Calculated properties

HSE06 on r2SCAN geometries gives an O atom (neighbours In at 2.04 Å (which has 5 O), In at 2.10 Å (5 O), In at 2.10 Å (5 O); 3.03 Å from the defect) at an O vacancy (charge +2; the missing O was bonded to 4 In and 1 Zn; nearest metals Zn at 2.3 Å, In at 2.4 Å, In at 2.4 Å, In at 2.5 Å and In at 2.8 Å) in a-In-Zn-O (cation ratio In:Zn = 2:1) (remark: such values missed their lab check; a learned potential made the glass; includes a lasting rearrangement of the glass) a quadrupole coupling C_Q of ¹⁷O of 4.15 MHz and a field-gradient asymmetry η of 0.33.
r2SCAN gives an O atom (bonded to 1 In and 2 Ga; 3.25 Å from the defect) at interstitial H (charge +1; as a hydroxyl; nearest metals Ga at 2.3 Å, Ga at 2.5 Å, In at 2.8 Å, Ga at 2.8 Å and In at 3.3 Å) in amorphous In-Ga oxide (In:Ga = 1:5) (remark: not checked against measurements; a learned potential made the glass; includes a lasting rearrangement of the glass; without the cell's charged background, about 0.2 eV higher per unit of positive charge; with the core hole its sign may differ) an initial-state O 1s binding-energy shift (relative to its element's mean in the defect-free film) of -0.25 eV and an initial-state O 1s binding-energy shift (relative to the same atom without the defect) of 0.00 eV.
LC-ωPBE-D3(BJ)/SMD//B3LYP-D4 gives aqueous etching of the Ge-O bond in a Ge(GeH3)(OH)2-OGeH3 cluster modelling native germanium oxide by anionic OH⁻ (explicit solvation by 3 further H2O, 1 mol dm⁻³ etchant, by an associative mechanism) (remark: this method missed its lab check) a Gibbs energy barrier at 25 °C (largest rise from the reactants or any minimum reached first) of 40.1 kJ/mol and a log10 of the Eyring rate per bond in s⁻¹ (25 °C, 1 mol/L of etchant) of 5.8.
r2SCAN ΔSCF on r2SCAN+rVV10 geometries gives a C atom (in a molecule with no bond to the surface; bonded to 3 H and Si; one of 3 alike) of intact adsorbed SiMe3(NMe2) on Ru(0001) with 1 ML of H in fcc sites (adsorption density 0.99 nm⁻²) (remark: not checked against measurements; the hole is probably overscreened in this small cell) a core-level C 1s binding-energy shift (relative to C bonded to 3 H and Si in gaseous SiMe3(NMe2), after adding the adsorbate-free surface's work function) of -0.91 eV and a final-state (screening) part of the C 1s shift (relative to C bonded to 3 H and Si in gaseous SiMe3(NMe2), after adding the adsorbate-free surface's work function) of -1.42 eV.
r2SCAN+rVV10 gives a short-circuited Nb(110)/Hf0.5Zr0.5O2(001)/Nb(110) capacitor with a polar Pca2_1 film (8 cation planes thick, ordered alloy, bcc Nb strained to fit the film, abrupt single-domain model, polarization counted from cubic fluorite, polarized from bottom to top, with one O moved from the film's outermost layer into the electrode at the top interface, one per 79 Å², neutral cell, planes counted from the interface that the polarization points away from) (remark: not checked against measurements) a density of states at the Fermi level in cation plane 7 of 0.020 per eV per cation and a density of states at the Fermi level in cation plane 8 of 0.24 per eV per cation.
r2SCAN predicts that Sn on Ga's site near the interface of amorphous SiO2 on amorphous InGaZnO4 (model 2) (6.3 Å into the amorphous InGaZnO4 from interface 1, at a site bonded to 4 O) (remark: one site in one model; shallow levels aren't counted) has a stable charge across the gap of amorphous InGaZnO4 of 1 e.
LAK on r2SCAN geometries gives a Ga atom (neighbours O at 1.84, 1.89 and 1.89 Å; H at 1.60 Å; nearest metal Zn at 2.84 Å; 1.6 Å from the defect) at an O vacancy holding one H (charge 0; as H on metal; the missing O was bonded to 2 Ga and 2 Zn; nearest metals Ga at 1.7 Å, Ga at 1.9 Å, Zn at 2.2 Å, Zn at 2.4 Å and Zn at 3.5 Å) in amorphous Ga-Zn oxide (Ga:Zn = 1:1) (remark: a learned potential made the glass; this form is never the stable one in HSE06) a net s spin on the atom (in its PAW sphere) of 0.015 electrons, a net p spin on the atom (in its PAW sphere) of 0.019 electrons and a net d spin on the atom (in its PAW sphere) of 0.003 electrons.
r2SCAN gives a Si dangling bond (backed by two Si and one Ge, a centre of the Pb family) with added NH2 near the interface of SiO2 on Si0.75Ge0.25(001) coherently strained to Si (at a depth of 0.9 Å in the Si0.75Ge0.25 from interface 1) (remark: one site in one model; this method missed its lab check) a N-H bond length (charge state 0) of 1.010 Å, a harmonic N-H stretch wavenumber (charge state 0) of 3568 cm-1, an anharmonic N-H stretch wavenumber (charge state 0) of 3422 cm-1, a harmonic N-D stretch wavenumber (charge state 0) of 2607 cm-1 and an anharmonic N-D stretch wavenumber (charge state 0) of 2529 cm-1.
r2SCAN+rVV10 predicts that the reaction O-SiHCl2* + OH → O-SiHCl(OH)* + Cl (ligand's substitution by a radical; following O-H* + SiHCl3 → O-SiHCl2* + HCl; the grafted Si is bonded to one O of the surface) on low-cristobalite SiO2(101) with 4.9 single silanol groups per square nanometre (A = 1.63 nm² per surface cell) has a zero-point correction to the reaction energy (from the separated reactants to the separated products) of 0.13 eV.
RPBE//rev-vdW-DF2 predicts that the surface step H2O* + Cl* → HCl* + OH* on an Mo(321) slab carrying 7.2 preadsorbed Cl atoms per nm² (in-plane cell area 1.11 nm²) (remark: it binds differently on the clean surface) has an energy of the transition state less that on the clean surface, both relative to the gas of 1.18 eV.
r2SCAN gives an As DB (AsGaIn back-bonded) near Al2O3/In0.5Ga0.5As(001) with As termination (1.4 Å into the In0.5Ga0.5As from interface 2, the lower As-terminated (001) face of In0.5Ga0.5As against Al2O3, total charge 0, reaction: among the atoms of As-Cl + H2O, a step that breaks As-Cl, Al-O, Al-O and O-H and forms As-O, O-H, O-Al, Al-Cl and Al-O) (remark: one path at one site in one model; an end point may not be fully relaxed; the path dips below its start; not checked against measurements) a reaction energy (final less initial state) of 1.36 eV.
r2SCAN predicts that Ag on the Co site at the CSL interface between Si-terminated CoSi2(111) and Ta-terminated TaN(0001) in the WC structure (Co replaced by a solute atom 1.3 Å from the interface, coverage one solute per 0.86 nm², 7 and 12 surface cells matched, relative rotation 10.9°, TaN strained -2.2% and -2.2%) (remark: not checked against measurements; an idealized interface, with no sites tried inside the TaN) has a segregation energy from a substitutional site in bulk CoSi2 (negative if bound) of -0.35 eV.
r2SCAN gives an O atom (neighbours Zn at 2.11 Å (which has 5 O), Zn at 2.16 Å (4 O), In at 2.17 Å (5 O), In at 2.18 Å (3 O); 2.62 Å from the defect) at an O vacancy (charge 0; the missing O was bonded to 2 In and 1 Zn; nearest metals In at 1.2 Å, In at 2.1 Å, Zn at 2.2 Å, Zn at 3.1 Å and In at 3.4 Å) in a-In-Zn-O (cation ratio In:Zn = 5:1) (remark: such values missed their lab check; a learned potential made the glass) a quadrupole coupling C_Q of ¹⁷O of -4.70 MHz and a field-gradient asymmetry η of 0.04.
DD-PBE0 on HSE06 geometries gives the In-In pair (In_{Sn}–In_{Sn}) in tetragonal rutile stannic oxide (charge 0, spin 1, about Cs symmetry, nucleus: In with 6 O at 2.07 to 2.30 Å, part of the defect, 2.25 Å from the atom with the most spin) (remark: the isotropic part lacks core polarization) an isotropic ¹¹⁵In hyperfine coupling a of -50.6 MHz and an axial ¹¹⁵In hyperfine coupling b (A∥ = a + 2b) of -1.13 MHz.
r2SCAN on HSE06 geometries gives interstitial Ni in α-Al2O3 (space group R-3c) (charge +2, spin 1, about S6 symmetry, nucleus: Al with 6 O at 1.81 to 2.08 Å, 2.83 Å from the atom with the most spin, mean of 6 alike) (remark: the sign means little, as η is near 1) a quadrupole coupling eQVzz/h of ²⁷Al of -2.40 MHz.
DD-r2SCAN predicts that the vacancy-Ti pair (V_{Mg}–Ti_{Mg}) in rock-salt magnesia (ground-state configuration in each charge state) (remark: the supercell may bias an open shell's anisotropy; not checked against measurements) has a lowest principal value of the elastic dipole (positive if it expands the crystal) (charge -1, Fermi level at the valence band top) of 2.5 eV, a middle principal value of the elastic dipole (positive if it expands the crystal) (charge -1, Fermi level at the valence band top) of 3.8 eV and a highest principal value of the elastic dipole (positive if it expands the crystal) (charge -1, Fermi level at the valence band top) of 5.3 eV.
binary-encounter-Bethe (BEB) theory on G0W0 levels//ωB97X-D3(BJ) gives gaseous AsH(iPr) (name: hydrido(isopropyl)arsenic) (remark: not checked against measurements) an electron energy at the peak of the ionization cross section of 66 eV.
harmonic transition-state theory on RPBE//rev-vdW-DF2 predicts that cleavage of SiH3CH3* into SiH2CH3* + H* on a NiSi2(111) slab terminated by Si and pre-covered by 7.8 CO per nm² (in-plane cell area 1.15 nm²) (remark: the layer has a lower arrangement that the search missed; the surface itself rearranges; the layer is metastable) has a log10 of the reaction probability per collision from the gas (300 °C, if the layer doesn't block it) of -13.9.
r2SCAN molecular dynamics predicts that the recoil ejection of HfF from the surface of initially bare amorphous HfO2, with O replaced by 2 F at 7.5 per nm² (HfF kicked as a whole normal to and out of the surface, 1 Hf-O and 5 Hf-F bonds to the surface, Hf lying 2.21 Å below the top atom, 1.19 nm² lateral cell, 0 K) (remark: not checked against measurements; it probably comes clear as an ion, and the cost of making it neutral is counted; may be off, as the trajectory didn't conserve energy well; a learned potential made the glass) has an outward kinetic energy left to the HfF5 once it has escaped (estimated after a recoil of 15.19 eV) of 0.32 eV.
r2SCAN with a full core hole predicts that an O atom (neighbours Zn at 2.05 Å (which has 4 O), In at 2.21 Å (5 O), In at 2.22 Å (5 O), In at 2.27 Å (5 O); 1.64 Å from the defect) at an O vacancy (charge +2; the missing O was bonded to 2 In and 1 Zn; nearest metals Zn at 1.9 Å, In at 2.2 Å, In at 2.3 Å, In at 3.2 Å and In at 3.5 Å) in a-In–Ga–Zn–O with cation ratio In:Ga:Zn = 10:1:1 (1 eV broadening, energies calibrated against the measured ZnO peak) (remark: not checked against measurements; a learned potential made the glass) has a peak cross-section of the O K-edge absorption (1st of 2 peaks) of 1.21 Mb and a peak cross-section of the O K-edge absorption (2nd of 2 peaks) of 0.78 Mb.
HSE06 gives Si on W's site beside a vacancy of S in free-standing monolayer 2H-WS2 a most stable charge with Fermi level in mid gap of 0.00 e, a highest stable charge of 1 e and a lowest stable charge of -1 e.
HSE06 on r2SCAN geometries predicts that an O atom (bonded to 2 In and 2 Zn; 2.81 Å from the defect) at an O vacancy (charge +2; the missing O was bonded to 3 Zn; nearest metals Zn at 2.1 Å, Zn at 2.2 Å, Zn at 2.8 Å, Zn at 2.8 Å and Zn at 3.2 Å) in a-In-Zn-O (cation ratio In:Zn = 1:2) (remark: such values missed their lab check; a learned potential made the glass) has a quadrupole coupling C_Q of ¹⁷O of 5.37 MHz.
r2SCAN ΔSCF on r2SCAN+rVV10 geometries predicts that an Al atom (bonded to C and 2 Cl, and to N of the surface) of intact adsorbed AlMeCl2 on clean TiN(100) slab (adsorption density 0.86 nm⁻²) (remark: not checked against measurements) has a core-level Al 2p3/2 binding-energy shift (relative to Al bonded to C and 2 Cl in gaseous AlMeCl2, after adding the adsorbate-free surface's work function) of -4.08 eV, an initial-state part of the Al 2p3/2 shift (relative to Al bonded to C and 2 Cl in gaseous AlMeCl2, after adding the adsorbate-free surface's work function) of -1.71 eV and a final-state (screening) part of the Al 2p3/2 shift (relative to Al bonded to C and 2 Cl in gaseous AlMeCl2, after adding the adsorbate-free surface's work function) of -2.37 eV.
LAK on r2SCAN geometries predicts that an In atom (bonded to 5 O; to 6 O without the defect; 3.49 Å from the defect) at an O vacancy (charge +2; the missing O was bonded to 2 In and 2 Ga; nearest metals Ga at 2.3 Å, In at 2.3 Å, Ga at 2.4 Å, In at 2.6 Å and Ga at 3.4 Å) in a-In-Ga-O (cation ratio In:Ga = 3:1) (remark: such values missed their lab check, which had only other elements; a learned potential made the glass; includes a lasting rearrangement of the glass) has a quadrupole coupling C_Q of ¹¹⁵In of 209 MHz.